Simulation summary

## C14H8N2O6U (P-1)
r²SCAN+rVV10 shifted to the HSE06 gap results
calculated onset above band gap: 0.14 eV
onset of direct absorption at 10 per μm: 3.33 eV
direct absorption at 589 nm: 0.00 per μm
efficiency of an ideal solar cell 0.5 μm thick by direct absorption: 5.3 %

## C14H24N6Rb2 (P-1)
r²SCAN+rVV10 results
shear modulus: 8.0 GPa
Young's modulus: 20.6 GPa
Poisson ratio: 0.29
density: 1.83 g/cm³
hydrostatic bulk modulus: 16.0 GPa
universal anisotropy index: 1.3

## RbCuNpS3 (Cmcm)
DFT-r2SCAN results
other spins edge below the valence band top: 0.24 eV
other spins edge above the conduction band bottom: 0.67 eV

## Fe2Pd6Ag (C2/m)
r²SCAN with spin–orbit coupling results
magnetic anisotropy constant: 0.34 MJ/m³
magnetic anisotropy energy: 0.14 meV per magnetic atom
magnetic anisotropy field: 1.2 T
magnetic hardness parameter: 0.92
bound on the energy product: 101 kJ/m³
spin magnetisation: 0.71 T

## Ti5Ge2Sb2 (Cmce), 121Sb nuclear gamma resonance (NGR) spectrum
DFT-r2SCAN results
isomer shift against InSb (Sb): 1.43 mm/s
quadrupole coupling (Sb): -3.80 mm/s
field gradient Vzz (Sb): 8.66 ×10²¹ V/m²
field gradient's asymmetry (Sb): 0.69

## C16H13NO7Zn (P-1)
DFT-r2SCAN results
r2SCAN gap without the coupling: 2.87 eV

## La4Co3C5 (C2/m)
DFT-r2SCAN results
elastic constant (C46): 3.1 GPa

## CoPSe (Pbca)
DFT-r2SCAN results
shear modulus: 113 GPa
Young's modulus: 267 GPa
Poisson ratio: 0.18
density: 6.35 g/cm³
hydrostatic bulk modulus: 138 GPa
universal anisotropy index: 0.18
observed: density = 6.39 g/cm³ (pararammelsbergite type, 298 K, X-ray density)